regular zinc-oxygen bond near the interface of amorphous Al2O3 on amorphous InGa3Zn2O8, 1.6 Å into the amorphous InGa3Zn2O8 from interface 1, total charge 0, reaction: Zn-O + H2 → Zn-H + H-O | r2SCAN+rVV10 (remark: one path at one site in one model; not checked against measurements) | relative energy of the initial state (zero: separated neutral site and H2 gas molecule): 0.72 eV | relative energy of the transition state (zero: separated neutral site and H2 gas molecule): 1.18 eV | energy of the final state with respect to the neutral site plus free H2: 0.95 eV
model 2 of the a-SiO2/a-InGaZnO4 interface with a nearby oxygen vacancy, 5.4 Å into the amorphous SiO2 from interface 1, total charge 0, reaction: Si-Si + H2 → Si-H + H-Si | HISS (remark: one path at one site in one model; may include a change elsewhere in the stack; not checked against measurements) | relative energy of the initial state (zero: separated neutral site and H2 gas molecule): 0.32 eV | relative energy of the transition state (zero: separated neutral site and H2 gas molecule): 2.71 eV | energy of the final state with respect to the neutral site plus free H2: -0.21 eV
an O vacancy near the interface of amorphous Al2O3 on amorphous InGaZnO4, 2.4 Å into the amorphous InGaZnO4 from interface 1, total charge 0, reaction: the O vacancy + H2 → 2 H on its cations | r2SCAN+rVV10 (remark: one path at one site in one model; the H2 is bound to the site; may include a change elsewhere in the stack; the start is hardly a minimum; the reactants have a lower arrangement; not checked against measurements) | relative energy of the initial state (zero: separated neutral site and H2 gas molecule): 0.93 eV
regular zinc-oxygen bond near the interface of amorphous Al2O3 on amorphous In3GaZn2O8, 0.6 Å into the amorphous In3GaZn2O8 from interface 2, total charge 0, reaction: Zn-O + H2 → Zn-H + H-O | RPBE (remark: one path at one site in one model; may include a change elsewhere in the stack; the reactants have a lower arrangement; not checked against measurements) | relative energy of the initial state (zero: separated neutral site and H2 gas molecule): 2.06 eV
regular Si-O bond near the interface of SiO2 on the polar faces of 4H-SiC, 1.7 Å into the amorphous SiO2 from interface 1, the Si face, (0001), of 4H-SiC against SiO2, total charge 0, reaction: Si-O + H2 → Si-H + H-O | HSE06 hybrid DFT (remark: one path at one site in one model; not checked against measurements) | relative energy of the initial state (zero: separated neutral site and H2 gas molecule): 0.73 eV | relative energy of the transition state (zero: separated neutral site and H2 gas molecule): 3.70 eV | energy of the final state with respect to the neutral site plus free H2: 2.49 eV